Simulation summary

A Ga atom (neighbours O at 1.82, 1.83, 1.83 and 1.86 Å; nearest metal Zn at 3.08 Å) in low-density amorphous InGaZnO4 (5.53 g/cm³) (defect-free, quenched sample 3) was studied in r2SCAN ΔSCF (remark: not checked against measurements; a learned potential made the glass), where its Ga 2p core-level binding energy shift relative to the Ga average in the defect-free film equals -0.29 eV.